Computed values

## Re2FeGe5 (rhenium iron germanide) [P-4n2, no. 118]
r²SCAN results
theoretical bandgap energy: 0.64 eV